* amorphous oxide with a metal composition of In:Ga:Zn = 2:3:1, O atom (bonded to 1 In, 1 Ga and 1 Zn; 3.43 Å from the defect) at interstitial H (charge -1; as a hydroxyl; nearest metals Ga at 2.5 Å, Ga at 2.6 Å, Ga at 2.6 Å, In at 2.9 Å and In at 2.9 Å): r2SCAN (remark: not checked against measurements; a learned potential made the glass; it may ionize in a larger cell; metals trap two of the electrons, and in HSE06 such forms are almost never as stable as charge +1; without the cell's charged background, about 0.2 eV higher per unit of positive charge; with the core hole its sign may differ) initial-state O 1s core-level shift (CLS) from the mean O binding energy in the defect-free film -0.32 eV, ΔEB(O 1s, initial state) with respect to the same site in the defect-free cell -0.07 eV
* the gas-phase reaction ZnMe(NMe2) → ZnMe + NMe2: r²SCAN-D4//PBE0-D3(BJ) (remark: not checked against measurements) bond dissociation enthalpy at 298 K 268.3 kJ mol⁻¹
* amorphous InGaZnO4 (cooled at 3 K/ps), In atom (bonded to 6 O; to 5 O without the defect; 2.88 Å from the defect) at interstitial H (charge -1; as a hydroxyl; nearest metals Ga at 2.4 Å, Zn at 2.6 Å, Ga at 2.6 Å, In at 2.7 Å and In at 2.9 Å): r2SCAN (remark: such values missed their lab check, which had only other elements; a learned potential made the glass; metals trap two of the electrons, and in HSE06 such forms are almost never as stable as charge +1; includes a lasting rearrangement of the glass; the sign means little, as η is near 1) ¹¹⁵In NMR quadrupolar coupling parameter C_Q 81 MHz, electric-field-gradient (EFG) asymmetry η 0.94
* monoclinic HfO2 (P21/c), F(O)–H(i) center, charge -1, spin 1/2, on the O site with 3 Hf at a mean 2.08 Å, about C1 symmetry, nucleus: Hf with 7 O at 2.07 to 2.30 Å, 3.25 Å from the atom with the most spin: DD-PBE0 on HSE06 geometries (remark: hardly checked against measurements for such a metal; this charge is never the stable one; the orbital term is left out, and may be large; the isotropic part lacks core polarization) ¹⁷⁷Hf Fermi contact hyperfine interaction -12.2 MHz, b(¹⁷⁷Hf) in A∥ = a + 2b 5.87 MHz
* an isolated pair of neutral Cl and Xe atoms, lowest electronic state found, classical scattering by the repulsive part of the potential, Cl striking Xe at rest, by laboratory energy: scalar-relativistic r²SCAN (remark: not checked against measurements) Sn(E = 127 eV) 209 eV Å², Sn(E = 381 eV) 368 eV Å², Sn(E = 1270 eV) 601 eV Å², Sn(E = 3810 eV) 863 eV Å²
* Sc9Ni5Ge8 (Immm), crystal structure from r²SCAN, cell edges a, b, c in order of increasing length: LAK + Boltzmann transport with a constant mean free path (remark: not checked against measurements) relative resistivity change in a transverse magnetic field (orbital effect, averaged over three axes, B times mean free path of 100 T nm) 2.2 %, relative resistivity change in a transverse magnetic field (orbital effect, averaged over three axes, B times mean free path of 1000 T nm) 63 %, orbital contribution to the longitudinal magnetoresistance at Bλ = 100 T nm, averaged over x, y and z 0.96 %, orbital contribution to the longitudinal magnetoresistance at Bλ = 1000 T nm, averaged over x, y and z 20 %
* Si2N2O (Cmc21), H(i)–H(i) center, charge +1, spin 1/2, about C1 symmetry, nucleus: O with 2 Si at 1.62 to 1.63 Å, 2.22 Å from the atom with the most spin: HSE06 (remark: this charge is never the stable one) a_iso(¹⁷O) -28.5 MHz, ¹⁷O anisotropic HFCC A_aniso (A∥ = A_iso + 2A_aniso) -7.27 MHz, nuclear quadrupole coupling constant of ¹⁷O -5.28 MHz, EFG asymmetry (Vxx − Vyy)/Vzz 0.03, net spin within the atom's Voronoi cell 0.039 electrons, s-projected spin magnetization within the atom's PAW sphere 0.003 electrons
* Ge (Fd-3m), interstitial Ni atom at an intrinsic stacking fault (ISF) on (111), charge q = 0, vs. its ground-state bulk site: HSE06 on r²SCAN geometries (VASP) (remark: not checked against measurements) site energy at 0.0 Å from the fault center with 6 Ge neighbors -0.188 eV
* gas-phase DEA reaction ZrHF2 + e⁻ → ZrF2 + H⁻: B2GP-PLYP-D3(BJ)//ωB97X-D3(BJ) (remark: not checked against measurements; a ground state's spin is unsure) 0 K thermochemical threshold energy 2.66 eV
* clean (100) surface of MgO, reaction Mg* + CH3COOH(g) → Mg(CH3COO)* + H* (on O) at a top Mg atom (originally bonded to 5 O), lateral cell area of 1.41 nm²: r²SCAN+rVV10 (remark: not checked against measurements) ΔE of ligand uptake -1.62 eV
* diamond (C), H(i) defect, uncharged, spin moment 1 μB per defect, 1e20 defects per cm³: HSE06 (partly with r²SCAN force constants) + T-matrix and Boltzmann transport (remark: the same calculation in r2SCAN missed its lab check; leaves out scattering by the defect's spin or reorientation; from a small supercell, whose images affect the defect strongly) phononic thermal conductivity kph at 200 K 2950 W/m-K, phononic thermal conductivity kph at 400 K 954 W/m-K, phononic thermal conductivity kph at 600 K 681 W/m-K
* hexagonal BN, Li(B) defect: G0W0@r²SCAN + r²SCAN+rVV10 relaxation energies (remark: an unsure finite-size correction; the host's gap may be too narrow; not converged with the cell's size; not checked against measurements) trap level Et − Ev (-1/-2) 3.70 eV
* aqueous conversion of [Sc(SO4)(H2O)5]⁺ (pentagonal bipyramidal, singlet, ligand bound by 2 sulfuryl O) to [Sc(SO4)(H2O)6]⁺ (capped trigonal prismatic, singlet, ligand bound by 1 sulfuryl O), balanced by liquid water; ligand, in any protonation state: sulfate: ωB97M-V/SMD//B3LYP-D4 with no outer waters (remark: not checked against measurements) standard Gibbs free energy change at 25 °C 16.1 kJ mol⁻¹
* amorphous oxide with a metal composition of In:Ga:Zn = 1:3:2, Ga atom (bonded to 4 O; 3.22 Å from the defect) at an O vacancy (charge 0; the missing O was bonded to 2 In and 1 Ga; nearest metals In at 1.6 Å, Ga at 1.9 Å, In at 2.0 Å, Ga at 3.2 Å and Ga at 3.2 Å): HSE06 on r²SCAN geometries (remark: such values missed their lab check; a learned potential made the glass) ⁷¹Ga quadrupole coupling C_Q (eQV_zz/h) 23.6 MHz
* amorphous SiO2 with 4.1 Si-CH3 per nm², etch step (*O)3Si(CH3) + HCl(g) → (*O)3SiCl + CH4(g) (HCl replacing CH3), at the Si that starts bonded to O at 1.61, O at 1.64, O at 1.66 and C at 1.84 Å, whose 1.84 Å bond breaks, 1.45 nm² cell: transition-state theory on HSE06-D3(BJ)//r²SCAN+rVV10 (remark: r2SCAN+rVV10 missed its lab check on barriers; may include the release of crowding strain; one patch of a glass that a learned potential made; one site of one small amorphous model) log10 of the elementary-step rate per free surface site in s⁻¹ from the gas at p = 1 Torr and T = 25 °C -29.1, log10 of the elementary-step rate per free surface site in s⁻¹ from the gas at p = 1 Torr and T = 250 °C -15.5, log10 of the elementary-step rate per free surface site in s⁻¹ from the gas at p = 1 Torr and T = 600 °C -8.2, log10 k (k in s⁻¹, reaction from the adsorbed state, 25 °C) -26.0, log10 k (k in s⁻¹, reaction from the adsorbed state, 250 °C) -9.8, log10 k (k in s⁻¹, reaction from the adsorbed state, 600 °C) -1.2
* polar orthorhombic (Pca21) ZrO2, (001) film at +2% biaxial strain: PBEsol (remark: not checked against measurements) cell length a 5.362 Å, unit-cell dimension along the b axis 5.152 Å, c-axis lattice parameter 5.010 Å